Compound; System; Functional; Remark; Enthalpy change from reactants to products at 298 K [kJ/mol]
bimolecular gas-phase exchange TaH3Br2 + BH3 → TaH4Br + BH2Br; -; CCSD(T)//ωB97X-D3(BJ); not checked against measurements; 127.0
gas-phase reaction SiClI2CH3 + HI → SiClI3 + CH4; -; PBE0-D3(BJ)//ωB97X-D3(BJ); -; -58.2
protolytic cleavage of a ligand from RhCl(CO)2 by CH3C(O)OH yielding Rh(CH3C(O)O)(CO)2 and HCl in the gas phase; -; CCSD(T)//ωB97X-D3(BJ); the same calculation in ωB97M-V missed its lab check on transition metals' reaction enthalpies; -48.5
oxidative addition of SiH2Cl2 at the Rh centre of Rh(Me-amd)(CO)2 in the gas phase to yield Rh(Me-amd)(SiH2Cl)Cl(CO)2; Me-amd: N,N'-dimethylacetamidinate; PBE0-D3(BJ)//ωB97X-D3(BJ); "the same calculation in ωB97M-V missed its lab check on transition metals' reaction enthalpies; the path may end in a higher isomer of the product"; 0.0